Computed values

Bi4Te5S (space group R-3m)
functional: HSE06 hybrid DFT
calculated least direct gap: 0.72 eV
calculated band gap with spin-orbit coupling: 0.18 eV

Sc6MoO12 (space group R-3)
functional: DD-RSH-CAM with spin-orbit coupling
calculated excess of the least direct gap over the band gap by DD-RSH-CAM: 0.10 eV

Zr2CoCuGe2 (space group P3m1)
functional: r2SCAN meta-GGA
net moment: 0.00 μB/atom

CaC₁₂ (space group P6/mmm, hexagonal)
functional: r2SCAN+rVV10
bulk modulus: 153 GPa

Sc₄Sb₃Se (space group Cmmm, orthorhombic)
functional: RPBE
remark: +0.38 eV on another face
adsorption energy of H by RPBE: 0.62 eV

spinel zinc gallate (space group Fd-3m, cubic)
functional: r2SCAN meta-GGA
calculated least direct gap: 3.36 eV

Sc2Mo3O12 (space group Pbcn)
functional: r2SCAN meta-GGA
calculated least direct gap: 4.14 eV
calculated band gap with spin-orbit coupling: 4.05 eV

Ti₄ZnGa₃ (space group Fmmm, orthorhombic)
functional: RPBE
remark: −1.63 eV and −1.84 eV on other faces
adsorption energy of OH by RPBE: -0.999 eV

HoZrAl4 (space group F-43m)
functional: RPA on RPBE's orbitals, for r2SCAN's lowest face
surface energy by the RPA: 1.57 J/m²

Cu₃GaS₄ (space group I-42m, tetragonal)
functional: r2SCAN+rVV10
bulk modulus: 92 GPa

cadmium diarsenide (space group P4₃2₁2, tetragonal)
functional: HSE06 hybrid DFT
calculated least direct gap: 1.49 eV
calculated band gap with spin-orbit coupling: 1.44 eV
density: 5.26 g/cm³
energy above competing phases: -42 meV/atom
observed: CdAs2 (tetragonal, I4122): band gap = 1.0 eV, density = 5.64 g/cm³

Mg₃TeSe₂ (space group Cc, monoclinic)
functional: r2SCAN+rVV10
volume: 28.3 Å³/atom

HfZr2 (space group P6/mmm), (11-20) surface
functional: r2SCAN meta-GGA
surface energy: 1.96 J/m2

Ba₁₁Sr₄LaO₁₆ (space group I4/mmm, tetragonal), (103) surface
functional: r2SCAN meta-GGA
surface energy: 0.51 J/m2

ScHf₆N₈ (space group Fm-3m, cubic), hydrogen in an interstitial position (Hᵢ)
functional: r2SCAN meta-GGA
remark: sensitive to the k-mesh
binding energy of one added H atom: -0.15 eV

Ba₂CuO₂Cl (space group R-3m, rhombohedral), (10-14) surface
functional: r2SCAN+rVV10
surface energy: 0.52 J/m2

Hf₃ZrO₈ (space group I-42m, tetragonal)
functional: HSEsol
net moment: 0.00 μB/atom

Bi₂Zr₄O₁₁ (space group C2/c, monoclinic)
functional: HSE06 hybrid DFT
calculated band gap: 4.35 eV

yttrium disilicide (space group Cmcm, orthorhombic), (021) surface
functional: r2SCAN meta-GGA
surface energy: 0.71 J/m2

Ho₅TeS₄ (space group R-3m, rhombohedral)
functional: r2SCAN meta-GGA
shear modulus: 46 GPa
Young's modulus: 119 GPa

GeAs2Se4 (space group R-3m)
functional: r2SCAN+D4
bulk modulus: 41 GPa

Mg2RuZn3 (space group R-3m), (10-11) surface
functional: r2SCAN meta-GGA
surface energy: 1.32 J/m2

η-MgZn₂, (20-23) surface
functional: r2SCAN meta-GGA
surface energy: 1.03 J/m2

full-Heusler Ru₂TaGa, (110) surface
functional: r2SCAN+rVV10
surface energy: 3.05 J/m2

Sr₃Sn₂O₇ (space group I4/mmm, tetragonal)
functional: r2SCAN meta-GGA
energy of formation: -2.56 eV/atom

Cu₂ZnSiSe₂S₂ (space group Pc, monoclinic), (010) surface
functional: r2SCAN meta-GGA
surface energy: 0.36 J/m2

ZrVN (space group P4/nmm, tetragonal)
functional: r2SCAN meta-GGA
volume: 12.8 Å³/atom

Mn₄FeGa (space group Cmmm, orthorhombic), spin-restricted
functional: r2SCAN meta-GGA
energy of formation: 0.49 eV/atom

Ta₂₄W₇Mn (space group Fmmm, orthorhombic)
functional: r2SCAN meta-GGA
volume: 17.3 Å³/atom

Li₆TlSn (space group R-3m, rhombohedral)
functional: r2SCAN+rVV10
energy of formation: -0.34 eV/atom

Sr₈Hf₇ZrN₁₆ (space group C2/m, monoclinic), (100) surface
functional: r2SCAN meta-GGA
surface energy: 0.81 J/m2

ThHf₂N₄ (space group Cmcm, orthorhombic)
functional: r2SCAN meta-GGA
bulk modulus: 222 GPa